At the r²SCAN level, RaTaF₇ in P2₁/m shows a mean Bader basin volume (Ra) of 27.3 Å³, a mean Bader basin volume (Ta) of 8.6 Å³ and a mean Bader basin volume (F) of 14.5 Å³.
According to r2SCAN+rVV10, C₆H₈AgBrN₂ in P2₁/c has a nearest neighbours (N–H) of 1.02 Å, a nearest neighbours (C–H) of 1.08 Å, a nearest neighbours (C–N) of 1.34 Å, a nearest neighbours (C–C) of 1.38 Å, a nearest neighbours (Ag–N) of 2.27 Å and a nearest neighbours (H–Br) of 2.44 Å.
According to r²SCAN, Sc4In in I4/mmm has a reflectance (450 nm) of 49 %, a reflectance (550 nm) of 47 %, a reflectance (633 nm) of 45 % and a reflectance (650 nm) of 45 %.
According to r2SCAN+rVV10, LaEuTe4 in P4mm has a magnetisation of 0.41 T and a spin polarisation at Fermi level of 79 %.